Computed values

crystal; symmetry; system; method; work function [eV]
HfCrFeAl; F-43m; (110) surface, 4.3 Å film; PBEsol; 4.11
(100) CuYbAs₂ surface; P4/nmm; 9.7 Å film; BLYP; 3.90